Computed values

Within PBEsol, In3PtSn8 (Pm-3m) (remark: without LO-TO splitting) is found to have a highest-frequency Γ mode without LO–TO splitting of 141 1/cm.

Within PET-OMAD-S (machine-learned potential), InGaBP3 (P63mc) (-3% biaxial strain in the (0001) plane) (remark: without LO-TO splitting) is found to have a highest-frequency Γ mode without LO–TO splitting of 687 1/cm.

rhombohedral MgGeN2 (magnesium germanium nitride) (R3m) (ε_[0001] = -0.5%, uniaxial) was studied in PBEsol (remark: without LO-TO splitting), where its highest-frequency Γ mode without LO–TO splitting equals 825 1/cm.

tetragonal MnPt4 (I4/m) was studied in SevenNet-l3i5 (machine-learned potential) (remark: not the ground state; without LO-TO splitting), where its highest-frequency Γ mode without LO–TO splitting equals 210 1/cm.

triclinic WMo2 (P-1) (biaxially strained by +1.5% in the (010) plane) was studied in PET-MAD-S 1.6 (machine-learned potential) (remark: without LO-TO splitting), where its highest-frequency Γ mode without LO–TO splitting equals 214 1/cm.

rhombohedral Sn2O3 (ditin trioxide) (R-3) (biaxially strained by -1.2% in the (0001) plane) was studied in LDA (remark: doubtful: it relaxed to a cell whose proportions differ from the given one's by over 8%; without LO-TO splitting), where its highest-frequency Γ mode without LO–TO splitting equals 628 1/cm.

tetragonal CaInN (P4/nmm) was studied in PET-OMAD-S (machine-learned potential) (remark: without LO-TO splitting), where its highest-frequency Γ mode without LO–TO splitting equals 641 1/cm.

Within HSEsol, MgLa2Y (P4/mmm) (remark: without LO-TO splitting) is found to have a highest-frequency Γ mode without LO–TO splitting of 189 1/cm.

tetragonal Ba3Sc2S6 (I4/mmm) (using the Ba3Lu2S6 cell parameters) was studied in PBEsol (remark: without LO-TO splitting), where its highest-frequency Γ mode without LO–TO splitting equals 406 1/cm.

Within PBEsol, trigonal SrMg2N2 (P-3m1) (biaxially strained by +2% in the (0001) plane) (remark: without LO-TO splitting) is found to have a highest-frequency Γ mode without LO–TO splitting of 477 1/cm.

monoclinic KCl2 (C2/m) was studied in HISS (remark: without LO-TO splitting), where its highest-frequency Γ mode without LO–TO splitting equals 519 1/cm.

Within HSE06, tetragonal ordered In0.25Al0.75P0.5Sb0.5 (P-4m2) (remark: without LO-TO splitting) is found to have a highest-frequency Γ mode without LO–TO splitting of 396 1/cm.

rhombohedral Pb3Mg2S3Se2 (R3m) was studied in PET-MAD-S 1.6 (machine-learned potential) (remark: without LO-TO splitting), where its highest-frequency Γ mode without LO–TO splitting equals 316 1/cm.

FePd2Cu (P4/mmm) (+1.5% uniaxial strain along [001], other dimensions held) was studied in EAM (force field) (remark: without LO-TO splitting), where its highest-frequency Γ mode without LO–TO splitting equals 236 1/cm.

Within r²SCAN, B-ditantalum pentoxide (C2/c) (at p = 3 GPa) (remark: without LO-TO splitting) is found to have a highest-frequency Γ mode without LO–TO splitting of 965 1/cm.

Within MEAM (force field), NiCu2 (I4/mmm) (-0.8% uniaxial strain along [110]) (remark: without LO-TO splitting) is found to have a highest-frequency Γ mode without LO–TO splitting of 242 1/cm.